Computed values

formula; symmetry; method; result
KEu2MoO6; C2/m; DFT (r2SCAN); on-site magnetic moment m_Mo 0.04 μ_B
Ba3Ga3Ge2; Cmcm; DFT (r2SCAN); V/N 29.5 Å³ per atom
FeGaIrO6; P-31c; r²SCAN+U shifted to the HSE06 gap; "n(E ⊥ c) at 589 nm 3.70; c-axis refractive index at 589 nm 3.28"
Sr3(SeO3)2I2; C2; DFT (r2SCAN); "conduction-band density-of-states effective mass 3.9 mₑ; effective conduction band density of states (300 K) 2e+20 cm^-3; energy difference between the first and second conduction bands 0.04 eV; valence-band hole effective mass 2.9 mₑ; hole DOS effective mass 3.2 mₑ; effective density of states in the valence band at 300 K 1.4e+20 cm^-3"
Ba2Ag3Ga4Al; P-4m2; DFT (r2SCAN); "number of electrons in occupied 5p states per Ba atom 6.0; Ba 5p-band center vs. E_F (occupied states) -13.46 eV; number of electrons in occupied 4d states per Ag atom 9.7; Ag 4d-band center vs. E_F (occupied states) -5.11 eV; number of electrons in occupied 4s states per Ga atom 1.4; Ga 4s-band center vs. E_F (occupied states) -5.98 eV"
Sr2PoBr2; P-3m1; hybrid DFT (HSE06); "calculated direct band gap 3.29 eV; calculated band-gap energy (incl. SOC) 2.60 eV; calculated spin-orbit-corrected direct band-gap energy 2.60 eV"
CaGaF6; Fm-3m; DFT (r2SCAN); incompressibility 60 GPa
RbNiPu2Se4; Cmcm; r²SCAN+rVV10; N(E_F) 0.35 per eV per atom
NaGdF4; I41/amd; DFT (r2SCAN); net magnetization 1.17 μB per atom
La2Co15Al2; R-3m; DFT (r2SCAN); "on-site magnetic moment m_La -0.24 μ_B; on-site magnetic moment m_Al -0.08 μ_B"
SrTe2O5; P21/c; DFT (r2SCAN); "rigidity modulus 13.1 GPa; Young's modulus E 33.5 GPa; Poisson ratio (ν) 0.28; D_calc 4.66 g/cc; inverse volume compressibility 23.3 GPa; universal anisotropy index A^U 2.8"
BaCa2Pd2; C2/m; DFT (r2SCAN); N(E_F) 0.49 per eV per atom